First-principles data

Crystal  Space group  Method  Result
CaCeSi₄  P6/mmm, hexagonal  PBEsol  phonon-limited resistivity at 300 K along the best direction 23.67 μΩ cm; ratio of the highest to the lowest resistivity by direction 2.97; phonon-limited resistivity at 77 K by Ziman's formula 4.27 μΩ cm; rise of the phonon-limited resistivity with temperature at 300 K 0.38 % per K; Drude lifetime of the electrons at 300 K 13.9 fs; plasma energy in PBEsol 3.40 eV
Zr2CBi  P63/mmc  r2SCAN  phonon-limited resistivity at 300 K along the best direction 16.56 μΩ cm
MoNNb  P4/nmm, tetragonal  PBEsol  phonon-limited resistivity at 300 K along the best direction 9.25 μΩ cm; ratio of the highest to the lowest resistivity by direction 4.53; phonon-limited resistivity at 77 K by Ziman's formula 1.39 μΩ cm; rise of the phonon-limited resistivity with temperature at 300 K 0.40 % per K; Drude lifetime of the electrons at 300 K 12.2 fs; plasma energy in PBEsol 5.65 eV
Li2Rh2PdZn  P-6m2  PBEsol  phonon-limited resistivity at 300 K along the best direction 6.84 μΩ cm; ratio of the highest to the lowest resistivity by direction 8.46; phonon-limited resistivity at 77 K by Ziman's formula 1.50 μΩ cm; rise of the phonon-limited resistivity with temperature at 300 K 0.36 % per K; Drude lifetime of the electrons at 300 K 16.0 fs; plasma energy in PBEsol 5.63 eV
AsCHfTa  P3̄m1, trigonal  PBEsol  phonon-limited resistivity at 300 K along the best direction 14.97 μΩ cm; ratio of the highest to the lowest resistivity by direction 1.02; phonon-limited resistivity at 77 K by Ziman's formula 1.87 μΩ cm; rise of the phonon-limited resistivity with temperature at 300 K 0.41 % per K; Drude lifetime of the electrons at 300 K 30.6 fs; plasma energy in PBEsol 3.24 eV
InRh₃SbSn  P6̄m2, hexagonal  PBEsol  phonon-limited resistivity at 300 K along the best direction 3.23 μΩ cm; ratio of the highest to the lowest resistivity by direction 17.51; resistivity at 300 K of a square wire 8 nm wide 5.3 μΩ cm
SrCu2GeAs  I4mm  PBEsol  phonon-limited resistivity at 300 K along the best direction 16.39 μΩ cm; ratio of the highest to the lowest resistivity by direction 1.17; phonon-limited resistivity at 77 K by Ziman's formula 3.25 μΩ cm; rise of the phonon-limited resistivity with temperature at 300 K 0.35 % per K; Drude lifetime of the electrons at 300 K 13.9 fs; plasma energy in PBEsol 4.51 eV
BaCu  P6₃/mmc, hexagonal  PBEsol  phonon-limited resistivity at 300 K along the best direction 23.62 μΩ cm; ratio of the highest to the lowest resistivity by direction 1.34; phonon-limited resistivity at 77 K by Ziman's formula 5.56 μΩ cm; rise of the phonon-limited resistivity with temperature at 300 K 0.34 % per K; Drude lifetime of the electrons at 300 K 22.4 fs; plasma energy in PBEsol 2.91 eV